Simulation summary

crystal & symmetry & system & method & result \\
\hline
Ti₂V₂W₃Zn & P4mm & spin-orbit: if heavy & Eliashberg theory (on r²SCAN's linear response, with PBEsol's spin-orbit correction) & superconducting temperature by isotropic Eliashberg theory 3.0 K; superconducting temperature by anisotropic Eliashberg theory in r2SCAN, with any correction for spin-orbit coupling 3.5 K; electron-phonon coupling λ 0.62; logarithmic mean energy of the phonons that couple in r2SCAN, with any correction for spin-orbit coupling 17.1 meV; Sommerfeld coefficient γ in r2SCAN, with any correction for spin-orbit coupling 27.72 mJ/(mol K²); London penetration depth without defects in r2SCAN, with any correction for spin-orbit coupling 58 nm \\
HfN₄TaTi₂ & P6̄m2 & - & isotropic Eliashberg theory in r²SCAN & superconducting temperature by isotropic Eliashberg theory 7.1 K \\